First-principles data

crystal	symmetry	system	theory	result
PbZnTe2	R3m	-	DFT (PBEsol)	unit-cell parameter a 4.346 Å; c-axis length 26.04 Å; calculated density 6.171 g cm⁻³; average distance from each atom to its closest neighbor 2.745 Å
TiWS3Se	P3m1	biaxially strained by -0.75% in the (0001) plane	PBE+D3(BJ)	unit-cell parameter a 3.231 Å; c-axis length 12.05 Å; calculated density 6.204 g cm⁻³; average distance from each atom to its closest neighbor 2.429 Å; shortest bond length from Ti to its first coordination sphere 2.404 Å; maximum first-shell bond length around titanium 2.410 Å